Simulation summary

CaBeB$_2$O$_5$ (space group No. 5)
functional: HSE06
calculated E$_g$: 7.23 eV

dolomite-type SrSn(BO3)2 (space group R-3)
functional: HSE06
calculated E$_g$ (direct): 6.37 eV